* Si6GeC5 (space group P31m): RPA@r2SCAN energy of mixing from SiC and SiGe in the P63mc structure 218.0 meV/atom